Relaxed structures from a DFT study of N on O's site near the interface of Al2O3 on Al0.25Ga0.75N(0001)

They can include metastable forms and reference structures, such as a clean host or a free molecule. Learned potentials proposed many of the starting structures, and made any amorphous part.

A periodic cell (Al71Ga56H4N76O78, charge +2, net moment 1 μB), relaxed in HSE06:
285
Lattice="11.4785 0 0 -0.4415 11.47 0 -0.3357 -0.4538 23.5157" pbc="T T T"
N 3.472 0.87 0.022
N 5.55 3.171 0.032
N 2.506 3.992 0.134
N 7.811 5.48 0.067
N 0.783 10.073 0.07
N 0.339 1.671 0.212
N 8.705 2.389 0.165
N 10.929 4.782 0.156
N 4.685 6.277 0.205
N 6.895 8.582 0.186
N 6.518 0.154 0.322
N 1.713 7.069 0.297
N 10.013 7.831 0.341
N 3.925 9.316 0.26
N 9.094 10.907 0.335
Al 5.156 1.445 0.736
Ga 2.165 2.167 0.738
Ga 7.328 3.704 0.701
Ga 10.459 2.986 0.777
Ga 4.297 4.455 0.782
Ga 1.206 5.248 0.836
Ga 9.543 5.991 0.831
Ga 6.512 6.757 0.789
Ga 2.547 10.611 0.775
Ga 10.938 11.327 0.816
Al 8.266 0.707 0.892
Al 3.465 7.563 0.864
Ga 0.333 8.338 0.868
Ga 8.641 9.083 0.914
Al 5.645 9.827 0.869
N 5.162 1.39 2.675
N 2.146 2.163 2.708
N 10.506 2.961 2.722
N 7.385 3.719 2.691
N 4.307 4.484 2.734
N 6.51 6.791 2.739
N 3.389 7.551 2.746
N 2.542 10.661 2.73
N 8.232 0.676 2.766
N 1.231 5.295 2.779
N 9.598 6.005 2.776
N 0.382 8.298 2.805
N 8.713 9.082 2.825
N 5.649 9.883 2.752
N 10.94 11.362 2.756
Al 6.494 0.176 3.34
Al 3.436 0.925 3.341
Ga 5.63 3.187 3.328
Ga 0.359 1.689 3.361
Ga 8.724 2.468 3.359
Ga 2.543 3.969 3.357
Ga 10.94 4.739 3.391
Ga 7.818 5.496 3.365
Ga 4.744 6.277 3.365
Al 1.674 7.039 3.389
Ga 10.059 7.8 3.392
Ga 6.942 8.571 3.412
Ga 3.861 9.358 3.354
Ga 0.8 10.107 3.404
Ga 9.155 10.882 3.395
N 6.526 0.175 5.241
N 3.412 0.896 5.259
N 0.322 1.72 5.32
N 8.787 2.475 5.317
N 5.651 3.214 5.286
N 2.552 3.976 5.309
N 7.815 5.542 5.317
N 4.8 6.311 5.324
N 1.671 7.032 5.289
N 10.043 7.835 5.343
N 3.846 9.381 5.306
N 9.179 10.836 5.347
N 10.933 4.705 5.351
N 6.994 8.558 5.362
N 0.832 10.122 5.35
Ga 8.292 0.677 5.915
Ga 5.186 1.427 5.895
Ga 2.108 2.192 5.944
Al 10.51 2.955 5.943
Ga 7.423 3.733 5.917
Ga 4.328 4.503 5.898
Ga 9.61 6.024 5.92
Al 6.539 6.803 5.914
Ga 3.436 7.579 5.922
Ga 0.356 8.323 5.941
Al 8.742 9.084 5.928
Ga 5.64 9.865 5.909
Al 2.561 10.63 5.918
Ga -0.082 -0.083 5.953
Ga 1.23 5.251 5.952
N 5.189 1.45 7.85
N 4.292 4.496 7.849
N 6.559 6.808 7.807
N 8.775 9.103 7.829
N 2.593 10.612 7.82
N -0.035 -0.045 7.913
N 8.306 0.707 7.874
N 2.089 2.237 7.933
N 10.517 2.907 7.859
N 7.462 3.708 7.874
N 1.27 5.227 7.939
N 9.638 6.014 7.865
N 3.451 7.621 7.886
N 0.373 8.315 7.902
N 5.607 9.875 7.859
Al 8.765 2.447 8.447
Ga 5.659 3.238 8.432
Ga 4.786 6.3 8.41
Ga 6.984 8.623 8.428
Ga 6.529 0.191 8.483
Ga 3.431 0.923 8.488
Al 0.357 1.697 8.515
Al 2.594 3.982 8.484
Ga 10.924 4.721 8.491
Ga 7.869 5.526 8.47
Ga 1.701 7.046 8.511
Ga 10.075 7.794 8.491
Al 3.881 9.384 8.459
Ga 0.836 10.107 8.511
Ga 9.216 10.895 8.481
N 8.796 2.461 10.336
N 4.814 6.283 10.338
N 6.5 0.204 10.444
N 5.657 3.277 10.378
N 2.676 4.007 10.428
N 7.857 5.547 10.436
N 6.977 8.709 10.373
N 3.889 9.424 10.363
N 9.254 10.901 10.436
N 3.425 0.9 10.469
N 0.352 1.702 10.472
N 10.89 4.697 10.471
N 1.723 7.017 10.523
N 10.09 7.764 10.45
N 0.891 10.074 10.483
Ga 7.457 3.724 10.919
Ga 1.226 5.19 10.917
Ga 6.55 6.881 10.948
Ga 3.542 7.609 10.94
Ga 5.187 1.514 10.997
Ga 2.143 2.224 11.001
Al 10.476 2.922 10.995
Al 4.438 4.563 10.97
Ga 8.789 9.127 10.969
Al 5.632 9.918 10.973
Ga -0.018 -0.146 11.132
Ga 8.308 0.684 11.058
Ga 0.371 8.295 11.075
Al 2.597 10.616 11.098
Ga 9.581 6.017 11.176
H 8.297 0.685 12.6
O 4.83 4.746 12.745
O 6.692 7.36 12.723
O 3.98 7.512 12.739
O 5.398 9.927 12.726
O 4.88 2.033 12.835
O 10.462 2.899 12.822
O 7.465 3.456 12.789
O 0.928 4.995 12.806
O 9.164 9.013 12.81
O 2.654 10.822 12.903
O 2.004 2.407 12.971
O 0.315 8.011 12.992
O -0.177 10.853 12.97
O 9.13 6.153 13.089
Al 8.235 7.726 13.537
Al 0.59 3.366 13.554
Al 5.813 3.404 13.626
Al 1.03 6.545 13.646
Al 4.157 6.067 13.723
Al 5.402 8.331 13.68
Al 8.871 2.927 13.801
Al 4.23 10.739 13.825
Al 3.477 2.132 13.944
Al 10.673 9.355 13.859
Al 1.657 -0.245 14.175
O 2.561 6.172 14.514
O 8.766 1.342 14.63
O 6.999 8.587 14.748
O 5.589 0.435 14.81
O 4.275 3.472 14.871
Al 9.231 5.823 14.896
O 5.193 6.789 14.891
O 4.274 9.308 14.864
O 3.148 0.709 14.987
O 9.491 4.063 15.036
O 0.491 0.84 15.076
O 6.891 2.981 15.097
N -0.027 6.066 15.111
O 9.442 7.621 15.088
O 0.756 9.717 15.102
O 9.527 10.217 15.094
Al 10.212 0.467 15.248
O 0.645 3.386 15.305
Al 7.111 1.092 15.43
O 7.505 5.766 15.66
Al 8.05 9.557 15.823
Al 6.521 7.271 16.024
Al 10.924 4.441 16.205
O 0.635 5.965 16.306
Al 2.417 6.339 16.258
Al 4.535 0.758 16.358
Al 7.308 4.13 16.396
O 7.311 11.034 16.382
Al 3.987 9.021 16.548
Al 0.548 1.91 16.586
Al 4.274 3.83 16.619
O 2.42 8.063 16.651
O 10.317 1.257 16.794
Al 0.945 9.176 16.755
O 9.727 5.73 16.927
O 6.179 1.359 17.014
Al 9.54 7.503 17.017
O 7.906 8.222 17.025
O 3.786 2.237 17.165
O 3.146 5.097 17.219
O 5.245 7.907 17.203
O 5.815 4.378 17.344
O 10.801 8.726 17.32
O 3.936 10.657 17.28
O -0.23 3.37 17.56
O 8.51 3.684 17.64
Al 7.153 0.266 17.917
O 1.487 1.316 18.017
Al 9.587 2.326 17.984
O 1.533 9.802 18.338
Al 9.038 5.236 18.626
O 8.465 1.082 18.66
Al 3.235 2.217 18.857
O 9.658 7.157 18.925
Al 5.014 7.569 18.937
Al 10.257 9.208 19.02
Al 1.502 -0.096 19.122
O 5.879 10.681 19.06
O 2.057 3.592 19.197
Al 5.797 4.539 19.202
O 1.567 6.553 19.196
O 3.684 8.718 19.205
O 8.657 10.013 19.21
Al 4.059 10.554 19.219
O -0.656 10.916 19.191
Al 2.836 5.224 19.255
O 4.544 5.912 19.274
Al 0.234 3.364 19.366
O 3.366 0.499 19.474
O 10.524 2.05 19.503
O 10.62 4.858 19.465
Al 1.898 8.361 19.507
Al 9.815 0.366 19.595
O 4.723 3.154 19.578
O 7.489 5.089 19.578
Al -0.256 6.581 19.745
Al 7.081 9.575 19.714
O 6.447 7.989 19.79
O 0.098 8.42 19.972
O 1.563 -0.385 21.022
O 6.694 2.023 21.225
O 0.506 3.541 21.225
O 2.965 5.061 21.166
O 3.948 10.498 21.178
O 9.25 0.508 21.304
O 2.028 8.535 21.326
O 3.338 2.184 21.433
O 5.737 4.686 21.361
Al 5.18 2.817 21.466
O 8.914 3.763 21.485
O 10.765 6.266 21.479
O 7.204 9.649 21.482
Al 3.148 0.349 21.57
Al 7.557 5.028 21.555
O 7.976 6.824 21.604
O 4.782 7.543 21.581
O 9.986 9.176 21.616
Al 0.455 9.489 21.652
Al 8.305 2.029 21.793
Al 2.196 3.552 21.777
Al 10.56 4.449 21.789
Al 6.584 7.975 21.762
Al 4.406 5.809 21.863
Al 3.635 8.901 21.918
Al 9.577 7.448 22.039
Al 8.708 10.373 22.037
H -0.006 1.196 22.708
H 6.214 -0.323 22.814
H 1.352 6.635 22.794

A periodic cell (Al71Ga56H4N76O78, charge +1), relaxed in HSE06:
285
Lattice="11.4785 0 0 -0.4415 11.47 0 -0.3357 -0.4538 23.5157" pbc="T T T"
N 3.474 0.875 0.024
N 5.546 3.179 0.032
N 2.504 3.996 0.122
N 10.927 4.79 0.137
N 7.806 5.492 0.059
N 0.782 10.076 0.064
N 0.339 1.677 0.208
N 8.699 2.406 0.177
N 4.685 6.279 0.201
N 6.893 8.586 0.192
N 3.92 9.319 0.247
N 6.516 0.162 0.325
N 1.712 7.074 0.289
N 10.011 7.837 0.337
N 9.093 10.919 0.332
Al 5.154 1.452 0.733
Ga 2.167 2.172 0.729
Ga 7.322 3.718 0.7
Ga 10.46 2.998 0.77
Ga 4.292 4.459 0.776
Ga 1.202 5.251 0.82
Ga 9.541 5.995 0.818
Ga 6.511 6.761 0.786
Ga 2.546 10.614 0.766
Ga 10.939 11.331 0.808
Al 8.265 0.716 0.891
Al 3.464 7.568 0.855
Ga 0.333 8.343 0.86
Ga 8.641 9.094 0.907
Al 5.639 9.832 0.861
N 5.164 1.394 2.675
N 2.148 2.167 2.704
N 10.511 2.965 2.717
N 7.386 3.725 2.692
N 4.307 4.487 2.731
N 6.511 6.793 2.739
N 3.392 7.554 2.74
N 5.649 9.886 2.748
N 2.545 10.663 2.726
N 8.235 0.679 2.766
N 1.233 5.298 2.768
N 9.6 6.007 2.769
N 0.385 8.299 2.799
N 8.716 9.085 2.82
N 10.945 11.365 2.752
Al 6.497 0.179 3.336
Al 3.438 0.927 3.338
Ga 5.63 3.192 3.328
Ga 0.363 1.692 3.358
Ga 8.728 2.473 3.354
Ga 2.543 3.972 3.353
Ga 10.944 4.743 3.387
Ga 7.822 5.5 3.364
Ga 4.745 6.279 3.363
Al 1.677 7.039 3.383
Ga 10.062 7.801 3.386
Ga 6.945 8.575 3.406
Ga 3.862 9.359 3.351
Ga 0.804 10.108 3.399
Ga 9.16 10.885 3.391
N 6.532 0.175 5.236
N 3.416 0.896 5.257
N 0.33 1.72 5.319
N 8.795 2.476 5.312
N 5.655 3.216 5.286
N 2.557 3.977 5.306
N 10.941 4.704 5.347
N 7.824 5.542 5.316
N 4.805 6.31 5.323
N 1.678 7.029 5.283
N 10.051 7.831 5.339
N 3.85 9.379 5.303
N 0.839 10.118 5.345
N 9.188 10.834 5.343
N 7.002 8.557 5.357
Ga 8.301 0.677 5.909
Ga 5.192 1.427 5.893
Ga 2.116 2.195 5.948
Al 10.519 2.956 5.945
Ga 7.43 3.732 5.915
Ga 4.33 4.503 5.905
Ga 9.619 6.021 5.924
Al 6.545 6.802 5.912
Ga 3.439 7.576 5.926
Ga 0.365 8.319 5.943
Al 8.752 9.081 5.926
Ga 5.646 9.864 5.904
Al 2.566 10.628 5.919
Ga -0.072 -0.087 5.952
Ga 1.237 5.25 5.959
N 5.199 1.448 7.845
N 6.567 6.804 7.801
N 8.792 9.095 7.826
N 5.617 9.872 7.85
N 2.6 10.607 7.82
N -0.017 -0.055 7.909
N 8.319 0.703 7.865
N 2.103 2.241 7.936
N 10.531 2.904 7.86
N 7.472 3.703 7.869
N 4.296 4.494 7.856
N 1.279 5.225 7.941
N 9.651 6.005 7.868
N 3.457 7.616 7.888
N 0.387 8.304 7.899
Al 8.777 2.442 8.445
Ga 5.669 3.235 8.433
Ga 4.796 6.298 8.417
Ga 6.996 8.62 8.422
Ga 6.541 0.188 8.476
Ga 3.441 0.92 8.49
Al 0.373 1.688 8.514
Al 2.597 3.988 8.511
Ga 10.942 4.717 8.513
Ga 7.877 5.522 8.47
Ga 1.709 7.037 8.537
Ga 10.094 7.784 8.501
Al 3.892 9.38 8.459
Ga 0.847 10.089 8.526
Ga 9.231 10.891 8.477
N 8.812 2.453 10.329
N 4.827 6.28 10.341
N 6.518 0.204 10.43
N 5.671 3.272 10.375
N 7.861 5.54 10.426
N 6.993 8.71 10.357
N 3.906 9.424 10.356
N 9.274 10.898 10.425
N 3.438 0.894 10.465
N 0.376 1.683 10.459
N 2.679 4.019 10.464
N 10.909 4.684 10.491
N 1.739 7.004 10.543
N 10.114 7.743 10.455
N 0.906 10.04 10.495
Ga 7.475 3.717 10.922
Ga 5.203 1.507 10.993
Ga 2.157 2.22 11.007
Al 10.501 2.897 10.988
Al 4.462 4.561 10.984
Ga 1.224 5.199 11.017
Ga 6.564 6.885 10.954
Ga 3.557 7.611 10.954
Ga 8.811 9.119 10.952
Al 5.649 9.92 10.97
Ga 0.003 -0.165 11.137
Ga 8.326 0.675 11.058
Ga 0.386 8.256 11.146
Al 2.611 10.606 11.1
Ga 9.579 6.002 11.194
H 8.31 0.664 12.599
O 4.914 4.753 12.745
O 6.721 7.411 12.709
O 4.056 7.554 12.725
O 5.428 9.975 12.717
O 4.902 2.03 12.825
O 10.503 2.808 12.799
O 7.509 3.432 12.788
O 9.216 9.011 12.768
O 0.817 5.001 12.909
O 2.673 10.818 12.895
O 2.028 2.416 12.962
O -0.137 10.828 12.956
O 9.056 6.12 13.055
O 0.313 7.915 13.072
Al 8.271 7.756 13.518
Al 0.593 3.329 13.576
Al 5.852 3.389 13.632
Al 4.251 6.105 13.696
Al 5.453 8.385 13.691
Al 8.938 2.931 13.791
Al 4.25 10.775 13.823
Al 3.496 2.128 13.938
Al 0.986 6.477 13.889
Al 10.708 9.331 13.865
Al 1.234 11.193 14.189
O 2.672 6.076 14.438
O 8.812 1.363 14.642
O 7.053 8.628 14.743
O 5.635 0.456 14.807
O 4.315 3.443 14.87
O 9.7 4.136 14.894
Al 9.084 5.793 14.892
O 5.249 6.851 14.881
O 4.317 9.351 14.855
O 3.194 0.688 14.966
O 9.465 7.56 14.991
O 9.526 10.229 15.017
O 0.521 0.854 15.059
O 6.942 2.983 15.098
O 0.746 9.695 15.083
Al 10.249 0.458 15.252
O 0.757 3.392 15.316
Al 7.162 1.086 15.434
O 7.437 5.701 15.652
N 0.55 6.162 15.748
Al 8.129 9.542 15.864
Al 6.573 7.304 16.03
Al 11.058 4.546 16.16
Al 2.382 6.319 16.176
Al 4.572 0.757 16.353
Al 7.229 4.099 16.443
O 7.368 11.031 16.408
O 0.081 7.283 16.515
Al 3.998 9.019 16.525
Al 0.578 1.939 16.575
Al 4.223 3.831 16.608
O 2.516 8.032 16.619
Al 0.809 8.972 16.707
O 10.353 1.283 16.787
O 9.708 5.693 16.819
Al 9.747 7.528 16.94
O 6.214 1.368 17.01
O 7.987 8.139 16.978
O 3.792 2.224 17.159
O 3.092 5.089 17.205
O 5.301 7.955 17.208
O 10.521 9.142 17.317
O 3.963 10.662 17.28
O 5.753 4.365 17.361
O -0.198 3.428 17.529
O 8.494 3.692 17.61
Al 7.184 0.278 17.924
O 1.498 1.328 18.017
Al 9.604 2.367 17.952
O 1.474 9.744 18.285
Al 9.049 5.287 18.552
O 8.478 1.13 18.654
Al 3.217 2.204 18.843
O 9.701 7.119 18.84
Al 5.018 7.592 18.919
Al 10.224 9.333 19.027
Al 1.508 -0.125 19.081
O 5.879 10.727 19.077
O 2.065 3.599 19.2
Al 5.781 4.551 19.209
Al 2.826 5.244 19.222
O 1.555 6.559 19.207
O 3.683 8.732 19.218
Al 4.065 10.559 19.199
Al 0.239 3.401 19.344
O 4.537 5.931 19.257
O 8.627 10.093 19.308
O -0.656 11.001 19.304
O 3.361 0.485 19.46
O 10.517 2.114 19.487
O 10.609 4.867 19.46
O 7.487 5.109 19.545
Al 1.879 8.369 19.473
Al 9.809 0.447 19.629
O 4.719 3.148 19.585
Al -0.267 6.602 19.718
O 6.431 8.03 19.809
Al 7.052 9.621 19.759
O 0.057 8.447 19.95
O 1.593 -0.405 21.024
O 6.686 2.025 21.237
O 0.507 3.559 21.215
O 2.971 5.063 21.158
O 3.959 10.502 21.183
O 9.248 0.557 21.336
O 5.739 4.698 21.343
O 2.012 8.521 21.308
O 3.334 2.177 21.432
Al 5.17 2.818 21.449
O 8.902 3.78 21.483
Al 7.558 5.049 21.52
O 10.756 6.285 21.463
O 7.177 9.676 21.524
Al 3.153 0.342 21.562
O 7.971 6.844 21.596
O 4.778 7.544 21.592
O 9.977 9.19 21.632
Al 0.451 9.49 21.631
Al 8.293 2.057 21.809
Al 2.197 3.557 21.757
Al 10.555 4.467 21.754
Al 6.574 7.989 21.768
Al 4.404 5.814 21.856
Al 3.619 8.9 21.895
Al 9.575 7.463 22.034
Al 8.704 10.396 22.027
H -0.008 1.203 22.705
H 6.213 -0.319 22.817
H 1.352 6.644 22.785

A periodic cell (Al71Ga56H4N76O78, net moment 1 μB), relaxed in HSE06:
285
Lattice="11.4785 0 0 -0.4415 11.47 0 -0.3357 -0.4538 23.5157" pbc="T T T"
N 3.493 0.892 0.02
N 5.578 3.185 0.05
N 2.531 4.005 0.124
N 10.952 4.802 0.121
N 7.843 5.5 0.077
N 0.804 10.098 0.067
N 0.359 1.69 0.206
N 8.726 2.406 0.16
N 4.712 6.297 0.211
N 6.922 8.599 0.192
N 6.538 0.17 0.324
N 1.738 7.089 0.286
N 10.042 7.851 0.326
N 3.952 9.337 0.261
N 9.116 10.928 0.329
Al 5.175 1.465 0.731
Ga 2.186 2.185 0.726
Ga 7.349 3.724 0.692
Ga 10.479 3.013 0.755
Ga 4.321 4.471 0.771
Ga 1.224 5.262 0.807
Ga 9.573 6.008 0.81
Ga 6.539 6.771 0.784
Ga 2.568 10.63 0.761
Ga 10.958 11.346 0.808
Al 8.286 0.725 0.883
Al 3.489 7.582 0.851
Ga 0.356 8.359 0.852
Ga 8.669 9.099 0.899
Al 5.668 9.843 0.866
N 5.172 1.401 2.676
N 2.154 2.177 2.703
N 10.517 2.978 2.709
N 7.398 3.733 2.692
N 4.315 4.498 2.731
N 6.522 6.806 2.74
N 3.399 7.568 2.738
N 2.552 10.676 2.723
N 8.243 0.69 2.762
N 1.24 5.31 2.761
N 9.612 6.021 2.766
N 0.394 8.314 2.795
N 8.726 9.097 2.817
N 5.661 9.898 2.752
N 10.95 11.379 2.752
Al 6.504 0.191 3.338
Al 3.444 0.939 3.337
Ga 5.639 3.201 3.321
Ga 2.55 3.983 3.346
Ga 3.869 9.373 3.346
Ga 0.367 1.706 3.354
Ga 8.736 2.483 3.353
Ga 10.95 4.755 3.381
Ga 7.832 5.51 3.357
Ga 4.753 6.291 3.354
Al 1.683 7.052 3.375
Ga 10.07 7.814 3.382
Ga 6.955 8.586 3.405
Ga 0.81 10.123 3.396
Ga 9.165 10.897 3.39
N 6.526 0.187 5.239
N 3.409 0.906 5.255
N 0.317 1.731 5.313
N 8.787 2.485 5.313
N 5.648 3.223 5.28
N 2.548 3.985 5.3
N 10.931 4.715 5.341
N 7.815 5.552 5.312
N 4.797 6.322 5.312
N 1.668 7.042 5.276
N 10.04 7.846 5.334
N 3.843 9.393 5.298
N 0.829 10.134 5.342
N 9.177 10.847 5.344
N 6.993 8.57 5.356
Ga 8.291 0.689 5.92
Ga 5.181 1.438 5.896
Ga 2.102 2.201 5.944
Al 10.508 2.967 5.945
Ga 7.419 3.742 5.915
Ga 4.323 4.514 5.891
Ga 9.608 6.034 5.919
Al 6.534 6.814 5.908
Ga 3.432 7.589 5.915
Ga 0.352 8.334 5.935
Al 8.739 9.094 5.927
Ga 5.636 9.876 5.908
Al 2.556 10.639 5.919
Ga -0.084 -0.072 5.956
Ga 1.226 5.261 5.95
N 5.171 1.456 7.848
N 4.276 4.505 7.835
N 6.539 6.817 7.796
N 8.76 9.11 7.823
N 2.576 10.615 7.819
N -0.048 -0.039 7.914
N 8.293 0.717 7.879
N 2.069 2.238 7.926
N 10.506 2.916 7.858
N 7.446 3.711 7.869
N 1.256 5.233 7.929
N 9.624 6.022 7.861
N 3.437 7.629 7.87
N 0.358 8.323 7.886
N 5.591 9.885 7.855
Ga 5.636 3.246 8.436
Ga 4.766 6.308 8.414
Ga 6.968 8.63 8.431
Ga 6.511 0.199 8.494
Ga 3.41 0.928 8.498
Al 0.338 1.701 8.536
Al 8.756 2.459 8.457
Al 2.579 3.983 8.482
Ga 10.911 4.73 8.506
Ga 7.847 5.535 8.464
Ga 1.685 7.057 8.51
Ga 10.064 7.804 8.498
Al 3.865 9.386 8.463
Ga 0.818 10.106 8.525
Ga 9.204 10.899 8.49
N 8.786 2.48 10.343
N 4.778 6.288 10.335
N 5.616 3.282 10.374
N 2.659 3.994 10.403
N 7.815 5.552 10.412
N 10.069 7.775 10.444
N 6.947 8.715 10.365
N 3.862 9.42 10.36
N 9.229 10.901 10.435
N 6.475 0.213 10.453
N 3.391 0.896 10.467
N 0.318 1.698 10.492
N 10.873 4.713 10.479
N 1.698 7.025 10.49
N 0.863 10.061 10.488
Ga 7.417 3.731 10.914
Ga 1.226 5.199 10.91
Ga 5.147 1.519 11.015
Ga 2.11 2.227 11.034
Al 10.465 2.944 11.039
Al 4.398 4.572 10.989
Ga 6.511 6.885 10.956
Ga 3.502 7.605 10.967
Ga 8.758 9.125 10.984
Al 5.6 9.919 10.988
Ga 8.292 0.696 11.054
Ga 0.349 8.277 11.128
Al 2.565 10.609 11.102
Ga -0.047 -0.171 11.172
Ga 9.536 6.035 11.177
H 8.32 0.708 12.593
O 7.365 3.388 12.749
O 6.594 7.397 12.713
O 5.322 9.934 12.727
O 4.789 2.019 12.837
O 4.757 4.767 12.758
O 1.099 4.952 12.756
O 3.879 7.491 12.769
O 9.084 8.995 12.806
O 10.436 2.967 12.874
O 2.594 10.801 12.895
O 1.941 2.381 12.976
O 8.963 6.156 12.996
O 0.277 7.931 13.015
O -0.23 10.757 12.98
Al 8.15 7.706 13.546
Al 0.591 3.433 13.632
Al 5.725 3.39 13.628
Al 5.32 8.326 13.695
Al 8.778 2.878 13.763
Al 4.03 6.058 13.797
Al 0.901 6.425 13.75
Al 4.159 10.759 13.844
Al 10.588 9.225 13.929
Al 3.392 2.129 13.976
Al 1.153 11.158 14.18
O 8.718 1.304 14.619
O 2.454 6.176 14.645
N -0.369 5.616 14.726
O 5.571 0.412 14.82
O 4.185 3.501 14.846
Al 9.276 5.765 14.793
O 6.961 8.599 14.752
O 5.128 6.811 14.904
O 4.233 9.323 14.867
O 3.142 0.659 14.981
O 9.507 7.675 15.008
O 0.467 0.826 15.052
O 6.731 2.922 15.084
O 9.048 3.997 15.052
O 0.746 9.663 15.123
O 9.5 10.226 15.098
Al 10.191 0.469 15.25
Al 7.076 1.092 15.437
O 0.808 3.363 15.378
O 7.508 5.865 15.551
Al 8.041 9.549 15.826
Al 6.513 7.272 16.011
Al 7.518 4.15 16.2
Al 4.547 0.748 16.365
Al -0.146 4.752 16.354
Al 2.339 6.332 16.42
O 7.307 11.024 16.397
Al 0.557 1.942 16.561
Al 4.366 3.852 16.59
Al 4.014 9.025 16.554
O 2.497 8.092 16.719
O 10.328 1.288 16.779
Al 0.979 9.115 16.775
O 9.701 5.728 16.902
Al 9.609 7.498 16.945
O 6.177 1.334 17.038
O 0.749 6.109 16.973
O 7.958 8.208 17.005
O 3.83 2.256 17.136
O 5.94 4.406 17.24
O 5.295 7.947 17.222
O 3.279 5.107 17.281
O 10.798 8.783 17.308
O 3.963 10.658 17.301
O -0.2 3.411 17.561
O 8.5 3.693 17.678
Al 7.189 0.278 17.925
O 1.519 1.329 17.996
Al 9.623 2.38 17.959
O 1.571 9.807 18.357
Al 9.07 5.243 18.585
O 8.504 1.101 18.652
Al 3.265 2.234 18.812
O 9.726 7.177 18.922
Al 5.064 7.587 18.945
Al 10.276 9.194 19.003
Al 1.524 -0.086 19.1
Al 5.885 4.547 19.058
O 5.912 10.706 19.083
O 2.106 3.594 19.218
Al 2.927 5.223 19.246
O 8.687 10.028 19.235
Al 4.093 10.574 19.214
O -0.628 10.918 19.193
Al 0.276 3.375 19.345
O 4.648 5.923 19.302
O 3.744 8.739 19.267
O 1.698 6.572 19.386
O 3.402 0.527 19.472
O 10.565 2.064 19.489
O 4.783 3.197 19.536
O 10.639 4.857 19.508
Al 1.953 8.375 19.537
Al 9.853 0.389 19.575
O 7.522 5.12 19.587
Al -0.174 6.587 19.7
Al 7.11 9.602 19.728
O 6.488 8.015 19.813
O 0.14 8.443 19.973
O 1.59 -0.342 21.021
O 6.712 2.013 21.232
O 0.546 3.538 21.223
O 3.048 5.037 21.179
O 3.991 10.537 21.194
O 9.287 0.533 21.299
O 3.404 2.204 21.434
Al 5.22 2.861 21.423
O 5.787 4.683 21.431
O 2.059 8.597 21.358
Al 3.185 0.377 21.549
O 8.933 3.773 21.484
Al 7.583 5.046 21.527
O 10.82 6.294 21.467
O 7.229 9.675 21.5
O 8.012 6.842 21.614
O 4.82 7.56 21.606
O 10.02 9.199 21.623
Al 0.481 9.522 21.629
Al 10.591 4.475 21.719
Al 8.329 2.044 21.779
Al 2.239 3.558 21.754
Al 6.621 7.993 21.76
Al 4.464 5.816 21.859
Al 3.677 8.931 21.91
Al 9.625 7.462 22.012
Al 8.742 10.396 22.024
H 0.016 1.214 22.703
H 6.229 -0.304 22.816
H 1.372 6.658 22.783
